We ran r2SCAN+rVV10 on In<sub>2</sub>BaPo<sub>4</sub> (space group #82) and found that its volume is 40.7 Å³/atom.
When Li3Pt3H2 (space group Cmmm) is calculated with PBEsol, the calculated band gap is 0.00 eV.
When Zr4C3Se (space group R-3m) is calculated with the learned potential PET-MAD, at its own relaxed structure and not DFT's, the volume in a learned potential, at its own relaxed structure is 14.82 Å³ per atom, the formation energy in a learned potential, at its own relaxed structures is -1.190 eV per atom and the energy above rivals in a learned potential, at its own relaxed structures is 10 meV per atom.
When anti-Ruddlesden–Popper Ca<sub>4</sub>As<sub>2</sub>O (space group #139) is calculated with r2SCAN+rVV10, the density is 3.46 g/cm³ and the cohesive energy is 4.53 eV/atom.
When ZrIn<sub>2</sub>Br<sub>6</sub> (space group #87) is calculated with r2SCAN+rVV10, the net magnetic moment is 0.00 μB/atom.
We ran PBEsol on Sn<sub>2</sub>AlPt<sub>2</sub> (space group #115) and found that its net magnetic moment is 0.00 μB/atom.
We ran r2SCAN+rVV10 on K2NiF4-type MgRb<sub>2</sub>F<sub>4</sub> (space group #139) and found that its formation energy is -3.42 eV/atom.
We ran r2SCAN+rVV10, for the best-conducting or the mean polarisation on Sc<sub>4</sub>NaSe<sub>5</sub> (space group #166) (remark: above a zero of ε1 at 1.80 eV that is too damped to count) and found that its energy of the lowest plasmon for the best-conducting or the mean polarisation is 18.23 eV.
When TaB2PO8 (space group R3) is calculated with r²SCAN, the formation energy is -2.56 eV/atom.
We ran an optimally tuned hybrid (PBE-based) on ScSBr (space group #59) and found that its tuned share of exact exchange at short range is 29.4 % and its spread of the Wannier function that it's tuned on is 2.16 Å².
When BaICl (barium chloroiodide) (space group #62) is calculated with r²SCAN, the density is 4.71 g/cm³, the energy above competing phases is -39 meV/atom and the cohesive energy is 4.10 eV/atom. Measurements on BaICl (Pnma) find a density of 4.6 g/cm³ (Eu-doped).
We ran r2SCAN with independent particles and r2SCAN's gap, at long wavelengths on chalcopyrite magnesium germanium arsenide and found that its long-wave birefringence by independent particles is 0.080 and its long-wave refractive index by independent particles is 3.25.